DFT results

r2SCAN+rVV10 predicts that C12H22N6O10 [#2] has a N 2p electron count per atom (filled states) of 3.7 and a N 2p-band center vs. VBM (occupied states) of -4.48 eV.
DFT-r2SCAN gives Sc2Pd2Ga3Al [Cm] a first-neighbor distance r(Pd–Al) of 2.52 Å, a first-neighbor distance r(Pd–Ga) of 2.54 Å and a first-neighbor distance r(Sc–Pd) of 2.77 Å.
DFT-r2SCAN gives Hf2Pd5Pt5 [#12] a first-neighbor distance r(Hf–Pd) of 2.77 Å, a first-neighbor distance r(Hf–Pt) of 2.77 Å, a Pt–Pt nearest-neighbor distance of 2.77 Å, a first-neighbor distance r(Pd–Pt) of 2.78 Å and a Pd–Pd nearest-neighbor distance of 2.79 Å.
DFT-r2SCAN gives La3CoIn [R-3c] a bare intraband plasma frequency ħω_p of 3.71 eV, a lowest plasmon frequency of 10.41 eV, a solar-weighted absorptance of an optically thick sample of 42 %, a T_lum (film thickness 10 nm) of 25 %, a spectral width of the indefinite-permittivity range of 0.00 eV and an interband ε_2 averaged over 800–2500 nm of 36.